Calculations on the formation of Mo(NH)(PF3)3* and H* from Mo(NH2)(PF3)3* on the Mo/N-terminated β-Mo2N(001) slab with harmonic transition-state theory on r2SCAN+rVV10//rev-vdW-DF2 (remark: the same calculation in rev-vdW-DF2 missed its lab check on barriers) yield a lg(k_fwd/s⁻¹) at 200 °C of -1.7, a lg(k_fwd/s⁻¹) at 300 °C of 0.9, a lg(k_fwd/s⁻¹) at 400 °C of 2.8 and a log10(k_rev/s⁻¹) at 300 °C, per site at unit coverages of 2.5.

Calculations on a single W atom adsorbed on Ir(100) with transition-state theory on PBEsol with r2SCAN+rVV10's prefactor (remark: the same calculation in r2SCAN+rVV10 missed its lab check on barriers; the prefactor is assumed, and may be tenfold off) yield a kex per path, adatom ↔ surface atom (T = 25 °C) of 5.9e-07 s⁻¹, a kex per path, adatom ↔ surface atom (T = 100 °C) of 0.0032 s⁻¹, a kex per path, adatom ↔ surface atom (T = 250 °C) of 59 s⁻¹ and a kex per path, adatom ↔ surface atom (T = 400 °C) of 14000 s⁻¹.